Crystal  System  Theory  Result
monoclinic HfO2  C_i center, spin magnetic moments of 0 and 1 μB in charge states +2 and +1, respectively  DD-r²SCAN  mass-weighted displacement ΔQ between charge states +2 and +1 2.65 amu^½ Å; maximum atomic displacement between charge states +2 and +1 0.16 Å
beta-Si3N4  Hf_Si center, spin magnetic moments of 1 and 0 μB in charge states -1 and -2, respectively  r2SCAN meta-GGA  mass-weighted displacement ΔQ between charge states -1 and -2 2.18 amu^½ Å; maximum atomic displacement between charge states -1 and -2 0.22 Å